First-principles data

Task: estimate the r²SCAN result for an O atom (bonded to 2 In, 1 Ga and 1 Zn; to 2 In, 1 Ga and 2 Zn without the defect; 2.90 Å from the defect) at an O vacancy (charge 0; the missing O was bonded to 3 In and 1 Zn; nearest metals Zn at 1.9 Å, In at 1.9 Å, In at 2.1 Å, In at 2.3 Å and Ga at 3.3 Å) in amorphous indium gallium zinc oxide with an atomic ratio of In:Ga:Zn = 2:1:3 (remark: such values missed their lab check; a learned potential made the glass).
Answer: NQCC C_Q for ¹⁷O -2.23 MHz and electric field gradient asymmetry parameter 0.44

Q: What does LAK on r2SCAN geometries give for an O atom (bonded to 3 Ga and 1 Zn at 1.88 to 2.12 Å) in amorphous gallium zinc oxide with an atomic Ga:Zn ratio of 1:2 (defect-free, quenched sample 4) (remark: such values missed their lab check; a learned potential made the glass)?
A: The NQCC C_Q for ¹⁷O is 2.76 MHz.

Task: estimate the r²SCAN result for an O atom (bonded to 1 In, 2 Ga and 1 Zn; 2.82 Å from the defect) at an O vacancy (charge 0; the missing O was bonded to 2 In and 1 Zn; nearest metals In at 1.9 Å, Zn at 2.3 Å, Zn at 2.6 Å, In at 2.7 Å and Zn at 3.2 Å) in amorphous indium gallium zinc oxide with an atomic ratio of In:Ga:Zn = 2:1:2 (remark: such values missed their lab check; a learned potential made the glass; it may ionize in a larger cell).
Answer: NQCC C_Q for ¹⁷O 2.18 MHz and electric field gradient asymmetry parameter 0.40

Q: What does HSE06 on r2SCAN geometries give for an O atom (bonded to 1 In, 1 Ga and 2 Zn; 3.10 Å from the defect) at interstitial H (charge -1; as a hydroxyl; nearest metals Zn at 2.6 Å, Zn at 2.7 Å, Ga at 2.7 Å, In at 2.8 Å and Ga at 2.9 Å) in amorphous In-Ga-Zn oxide (In:Ga:Zn = 1:3:2) (remark: such values missed their lab check; a learned potential made the glass; metals trap two of the electrons, and in HSE06 such forms are almost never as stable as charge +1; the sign means little, as η is near 1)?
A: The NQCC C_Q for ¹⁷O is -2.33 MHz.

Task: estimate the LAK on r2SCAN geometries result for an O atom (bonded to 2 In and 2 Zn; 3.68 Å from the defect) (the higher in coupling of 2 such) at interstitial H (charge -1; as a hydroxyl; nearest metals Zn at 2.5 Å, Zn at 2.8 Å, In at 2.8 Å, In at 2.8 Å and Zn at 2.8 Å) in amorphous indium gallium zinc oxide with an atomic ratio of In:Ga:Zn = 5:1:3 (remark: such values missed their lab check; a learned potential made the glass; it may ionize in a larger cell; metals trap two of the electrons, and in HSE06 such forms are almost never as stable as charge +1; includes a lasting rearrangement of the glass; the sign means little, as η is near 1).
Answer: NQCC C_Q for ¹⁷O 2.27 MHz

Q: What does LAK on r2SCAN geometries give for an O atom (neighbours In at 2.12 Å (which has 6 O), In at 2.12 Å (3 O), In at 2.13 Å (5 O), In at 2.42 Å (6 O); 2.65 Å from the defect) at an O vacancy holding two H (charge 0; as two H on metals; the missing O was bonded to 4 In; nearest metals In at 1.7 Å, In at 2.4 Å, In at 2.4 Å, In at 2.8 Å and Zn at 3.7 Å) in amorphous indium zinc oxide with an atomic In:Zn ratio of 2:1 (remark: such values missed their lab check; a learned potential made the glass; includes a lasting rearrangement of the glass)?
A: The NQCC C_Q for ¹⁷O is 2.72 MHz and the electric field gradient asymmetry parameter is 0.58.

Q: What does LAK on r2SCAN geometries give for an O atom (bonded to 2 In and 2 Zn; 2.82 Å from the defect) at an O vacancy (charge +2; the missing O was bonded to 1 In and 2 Ga; nearest metals In at 2.4 Å, Ga at 2.4 Å, Zn at 2.7 Å, Zn at 2.8 Å and Zn at 3.0 Å) in amorphous indium gallium zinc oxide with an atomic ratio of In:Ga:Zn = 1:2:1 (remark: such values missed their lab check; a learned potential made the glass)?
A: The NQCC C_Q for ¹⁷O is 2.06 MHz.

Task: estimate the HSE06 on r2SCAN geometries result for an O atom (bonded to 1 In and 3 Zn; 2.73 Å from the defect) at interstitial H (charge -1; as a hydroxyl; nearest metals Zn at 2.4 Å, In at 2.5 Å, Zn at 2.6 Å, In at 2.7 Å and Zn at 2.7 Å) in amorphous indium zinc oxide with an atomic In:Zn ratio of 1:2 (remark: such values missed their lab check; a learned potential made the glass; it may ionize in a larger cell; metals trap two of the electrons, and in HSE06 such forms are almost never as stable as charge +1).
Answer: NQCC C_Q for ¹⁷O 0.95 MHz